Calculated properties

- interstitial Cu in OSG (SiCOH) (a quarter of bridging linkages CH2), charge 0 e, most stable site in each amorphous cell, cell-averaged: DD-PBE0 on r2SCAN geometries (remark: not checked against measurements; the glass is a bond-switching model) E_sol (ref. free Cu atom) 0.21 eV
- bare buckled-dimer Si(100)-p(2×2) surface, band of the C-H stretch of CH3 bonded to N (one mode per cell) at the reacting site after the step Hf(NEtMe)4 → Hf(NEtMe)3* + NEtMe*, cell area 1.2 nm²: rev-vdW-DF2 (remark: not checked against measurements; the product may have lower forms) IIR per cell (E ⊥ surface) 13 km/mol
- gas-phase protolysis MoH2Cp2 + HCl → MoHCp2Cl + H2: ωB97X-D3(BJ) change in entropy from reactants to products at 298 K and 1 bar -22.1 J/(mol K), reaction zero-point energy change ΔE_ZPE -6.1 kJ mol⁻¹
- bare (110) face of RuAl, C atom (bonded to N and 3 C) of intact adsorbed tBuNH2, adsorbed at an areal density of 1.00/nm²: r2SCAN on r2SCAN+rVV10 geometries (remark: the hole is probably overscreened in this small cell) final-state partial charge on C from Bader analysis, including the charge of the core hole -0.73 e, increase in the adsorbate's Bader electron population with the core hole (an overestimate of the charge transfer) 0.38
- gas-phase dissociative ionization e⁻ + InMe3(SMe2) → InMe3 + Me2S⁺ + 2 e⁻: B2GP-PLYP-D3(BJ)//ωB97X-D3(BJ) (remark: not checked against measurements) minimum energy thermochemically required for the reaction at 0 K 9.13 eV
- pristine (110) facet of Mo, ordered monolayer of the carboxylic acid C19H38O2 (R-COOH → RCOO* + ½ H2, R = octadecyl), molecular coverage 4.09 nm⁻², 2 per periodic cell: BEEF-vdW on rev-vdW-DF2 geometries (remark: not checked against measurements) work function of the unfunctionalized surface 4.80 eV
- gas-phase ligand exchange Ru(EtCp)2 + AlCl3 → Ru(EtCp)Cl + Al(EtCp)Cl2: ωB97M-V//ωB97X-D3(BJ) (remark: not checked against measurements) enthalpy of the singlet transition state for step 1 of 2 relative to the separated reactants at 298 K 45.3 kJ mol⁻¹
- amorphous InGaZnO4 bearing 6.9 OH groups per square nanometer, surface Ga atom (bonded to 3 O, and to C of the adsorbate; 2.0 Å below the adsorbate-free surface's top heavy atom) beside reacted AlEt3 (split into C4H10Al (on O) and C2H5 (on Ga)), adsorbed at an areal density of 0.86/nm²: r2SCAN on r2SCAN+rVV10 geometries (remark: one small patch, and a learned potential made the glass; the surface is metastable, as it has a lower form; other products may be lower) atoms-in-molecules (AIM) charge on Ga in the ground state 1.68 e, final-state partial charge on Ga from Bader analysis, including the charge of the core hole 2.01 e
- amorphous Al2O3 on amorphous InGaZnO4, O vacancy with added F (charge +1; 2.3 Å into the amorphous Al2O3 from the interface; nearest its centre are F at 0.0 Å, Al at 1.7 Å and In at 2.3 Å) in a stack: PBEsol on HSE06 geometries (remark: atoms' shifts narrowly missed their lab check; one small model of the interface) initial-state shift in the 2p binding energy of one aluminum atom caused by the defect centered 2.8 Å away 0.44 eV, initial-state shift in the 1s binding energy of one oxygen atom caused by the defect centered 2.9 Å away 0.38 eV, defect-induced O 1s XPS binding energy shift in the initial-state approximation, averaged over 2 atoms located 3.0 Å from the center of the defect 0.19 eV, initial-state shift in the 1s binding energy of one oxygen atom caused by the defect centered 3.1 Å away 0.26 eV, initial-state shift in the 2p binding energy of one aluminum atom caused by the defect centered 3.3 Å away 0.18 eV, initial-state shift in the 2p binding energy of one aluminum atom caused by the defect centered 3.4 Å away 0.46 eV
- Pd2Si (space group P-62m), free-standing wire, 0.79 nm across and running along [0001],, Pd8Si4 per period, 12 atoms in total: r2SCAN (remark: not checked against measurements) formation energy per atom relative to the parent bulk crystal at 0 K 0.867 eV atom⁻¹, surface excess energy based on nominal area at 0 K 1.93 J/m2
- N-transfer step from adsorbed CH3N to the Ru(10-15) surface, CH3N* → CH3* + N*: rev-vdW-DF2 (remark: not checked against measurements) energy change of the surface reaction, each species adsorbed on its own -0.45 eV
- amorphous In-Ga-Zn oxide (In:Ga:Zn = 3:2:1), O atom (bonded to 3 In; to 4 In without the defect; 2.37 Å from the defect) at an O vacancy holding one H (charge +1; as H on metal; the missing O was bonded to 2 In and 1 Zn; nearest metals In at 1.9 Å, Zn at 2.3 Å, In at 2.6 Å, Ga at 2.9 Å and Ga at 3.3 Å): r2SCAN (remark: not checked against measurements; a learned potential made the glass; includes a lasting rearrangement of the glass; without the cell's charged background, about 0.2 eV higher per unit of positive charge; with the core hole its sign may differ) initial-state O 1s core-level binding energy shift relative to the O average in the defect-free film 0.75 eV, initial-state O 1s core-level shift (CLS) from the same atom's binding energy in the pristine structure 0.23 eV
- AlN(10-10) with full NH2 coverage of the surface Al sites and full H coverage of the surface N sites (one per site), reaction N-AlEt2* + NH3 → N-AlEt(NH2)* + C2H6 (co-reactant's ligand exchange; following N-H* + AlEt3 → N-AlEt2* + C2H6; the grafted Al is bonded to one N and one NH2 of the surface), 0.93 nm² surface cell: rev-vdW-DF2//r2SCAN+rVV10 (remark: not checked against measurements) adsorption energy of the reactant before it reacts (negative values mean binding) -0.38 eV, E(separated products) − E(separated reactants) -0.72 eV, energy of reaction from isolated reactants to isolated products, at the best site identified -1.24 eV, energy of the adsorbed products relative to the separated reactants, before desorption -0.97 eV, energy required to desorb the gaseous product 0.25 eV
- AlP (space group F-43m), Sn_Al at the (111) intrinsic stacking fault, charge state +1: PBEsol on rescaled r2SCAN geometries (VASP) (remark: not checked against measurements; uncertain by about 0.005 eV from the potential step across the fault) dopant segregation energy at the site closest to the fault plane, taken from the side of the polar fault with the lower dopant energy, negative values meaning segregation is favored 0.042 eV, dopant segregation energy at the most favorable site near the fault, taken from the side of the polar fault with the lower dopant energy, negative values meaning segregation is favored 0.023 eV
- gas-phase reaction CoCl3 → CoCl2 + Cl: a collision-limit estimate on CCSD(T)//PBE0-D3(BJ) (remark: not checked against measurements; a large T1 diagnostic) log10 of the upper limit to the high-pressure-limit rate constant (s⁻¹) at 200 °C -4.3, log10 of the upper limit to the high-pressure-limit rate constant (s⁻¹) at 300 °C -0.8, log10 of the upper limit to the high-pressure-limit rate constant (s⁻¹) at 400 °C 1.7
- CsCl-type RuSi(110) / 4 atomic planes of hcp Ru(0001) / CsCl-type RuSi(110) junction, layers bottom-up, 8:15:8 surface cells, max. strain 1.1%, close-packed directions parallel: PBEsol + Landauer transport (remark: the same calculation in r2SCAN missed its lab check on sharp joins of pure metals; an idealized interface) resistance–area product (RA) 6.78 fΩ m², electron reflection coefficient R (mean) 74.9 %, Landauer conductance per unit cross-sectional area 0.1104 ×10¹⁵ S/m²